Calculated properties

RPBE//rev-vdW-DF2 predicts that an adlayer of Al(CH3) on Rh(100) (1.16 nm² cell) (remark: not checked against measurements; lies above a mixture of thinner and denser layers in rev-vdW-DF2) has a mean formation energy per adsorbate (3.4 per nm², against Al(s), CH4(g) and H2(g)) of -1.35 eV and a mean formation energy per adsorbate (5.2 per nm², against Al(s), CH4(g) and H2(g)) of -1.35 eV.